Simulation summary

Task: estimate the r2SCAN result for TaTiAl2 [P4/mmm] (1 + 1 superlattice).
Answer: DOS within ~0.4 eV of E$_{F}$ 0.606 states/eV per atom, Voigt–Reuss–Hill shear modulus 78.88 GPa, Young's modulus (Voigt–Reuss–Hill average) 199.9 GPa, C$_{11}$ 297.7 GPa, C$_{12}$ 50.79 GPa and C$_{13}$ 93.28 GPa

Task: estimate the r2SCAN result for Pb [Fm$\bar{3}$m, #225] (remark: doubtful).
Answer: DOS within ~0.4 eV of E$_{F}$ 0.469 states/eV per atom

Task: estimate the SCAN result for AuAg [P4/mmm, #123].
Answer: DOS within ~0.4 eV of E$_{F}$ 0.248 states/eV per atom

Task: estimate the PBE result for NbTaC [P3m1, #156] (superlattice with a 1 + 1 repeat).
Answer: DOS within ~0.4 eV of E$_{F}$ 0.381 states/eV per atom

Q: What does r2SCAN give for AgZn$_{2}$La$_{3}$ [P$\bar{3}$m1, #164]?
A: The DOS within ~0.4 eV of E$_{F}$ is 0.945 states/eV per atom and the excess enthalpy over a mechanical mixture of Pm$\bar{3}$m LaZn and Pm$\bar{3}$m LaAg is 7.807 meV/atom.

Task: estimate the PBEsol result for hcp Hf [P63/mmc].
Answer: DOS within ~0.4 eV of E$_{F}$ 0.880 states/eV per atom, Voigt–Reuss–Hill shear modulus 56.17 GPa, Young's modulus (Voigt–Reuss–Hill average) 144.9 GPa, C$_{11}$ 189.2 GPa, C$_{12}$ 76.39 GPa and C$_{13}$ 74.28 GPa
In experiments on it, the shear modulus is 56 GPa (hcp, polycrystal, 298 K), the Young's modulus is 137 GPa (A3), the C11 is 188.1 GPa (hexagonal, single crystal, 298 K), the C12 is 74.7 GPa (hcp, single crystal, 73 K, contains 4.1 mass% Zr) and the C13 is 66.1 GPa (α, hcp, single crystal, 298 K, adiabatic).

Q: What does PBEsol give for D03 WTa$_{3}$ [Fm$\bar{3}$m, #225]?
A: The DOS within ~0.4 eV of E$_{F}$ is 1.051 states/eV per atom, the Voigt–Reuss–Hill shear modulus is 76.42 GPa, the Young's modulus (Voigt–Reuss–Hill average) is 206.8 GPa, the maximum zone-centre phonon frequency ω$_{max}$ of the modelled cell is 183.8 cm^-1, the enthalpy of mixing ΔH$_{mix}$ with respect to pure Im$\bar{3}$m tungsten and Im$\bar{3}$m tantalum is -43.43 meV/atom and the ν$_{H}$ is 0.353.

Q: What does PBE give for ScZr$_{2}$B$_{6}$ [R$\bar{3}$m, #166]?
A: The DOS within ~0.4 eV of E$_{F}$ is 0.182 states/eV per atom.